Calculated properties

Compound; Functional; Electron barrier from the bottom layer into the top layer [eV]
WSe2/PbI2 vdW heterojunction; r²SCAN+rVV10 with HSE06 band edges; 0.735